Calculated properties

crystal & space group & case & method & remark & work function Φ [eV] \\
\hline
Nb & - & slab model of the (001) surface, thickness ~12 Å, Mo replacing the outermost Nb atoms & LDA & doubtful & 4.15 \\
L11 CuPt (10-10) surface & - & thickness t = 3.9 Å & vdW-DF-C09 & - & 5.46 \\
YGa2 & P6/mmm & (11-20) surface, 8.5 Å film & optB88-vdW & - & 4.22 \\
intermetallic RuRh (11-20) surface & #166 & thickness t = 8.0 Å & PBE & - & 4.38 \\